[PBEsol] (11-20) rhombohedral HfNbCN surface (R3m, rhombohedral), slab thickness = 9.5 Å: mean nearest-neighbour distance = 2.140 Å, z_max − z_min of the slab's atomic positions = 7.941 Å, minimum interatomic distance = 2.086 Å
[r2SCAN] cubic PdPt3 (Pm-3m, cubic): bulk modulus B = 253 GPa
[PBEsol] cubic InN (F-43m, cubic), Si_N center, 1 out of 16: a = 5.051 Å, mean dopant–neighbour distance over the 4 closest atoms = 2.468 Å, volumetric strain based on volume per atom = 3.738 %
[MACE-MPA-0+D3(BJ) (machine-learned potential)] ZrSn2GeO8 (I-4): average volume per atom = 11 Å^3/atom